compound	space group	case	theory	result
Bi3InTe6	R3m	holes	HSE06 + SOC	S at carrier concentration 1e+18 cm⁻³ and T = 600 K -31 μV/K; S at carrier concentration 1e+19 cm⁻³ and T = 600 K 24 μV/K; S at carrier concentration 1e+21 cm⁻³ and T = 600 K 80 μV/K
33R-SiC	R3m	holes	r²SCAN + SOC	S at carrier concentration 1e+18 cm⁻³ and T = 600 K 694 μV/K; S at carrier concentration 1e+19 cm⁻³ and T = 600 K 496 μV/K; S at carrier concentration 1e+20 cm⁻³ and T = 600 K 300 μV/K
BaIn$_{2}$Se$_{2}$S$_{2}$	Cccm, No. 66	electrons in the conduction band	HSE06 + SOC	S at carrier concentration 1e+21 cm⁻³ and T = 600 K -55 μV/K